Calculations on Pd2MnSn in Fm-3m with r2SCAN yield a density of 9.84 g/cm³, an energy above competing phases of -5 meV/atom, a cohesive energy of 4.20 eV/atom and a states at Fermi level of 0.38 per eV per atom.
Calculations on CI12Zr6 in R-3 with HSE06 yield a calculated least direct gap of 0.71 eV.
Calculations on the Au5CdPd(112) surface in Cm with r2SCAN (remark: on the second side of (112), nearest to Pd) yield a barrier to splitting gaseous H2 in r2SCAN of 0.21 eV, a barrier to splitting adsorbed H2 in r2SCAN of 0.36 eV, a transition-state energy for splitting H2 in r2SCAN of 0.21 eV and an energy of H2's fragments side by side in r2SCAN of -0.08 eV.
With r²SCAN+rVV10, we obtain for BaBi3 in Pm-3m a magnetic moment of 0.00 μB per atom.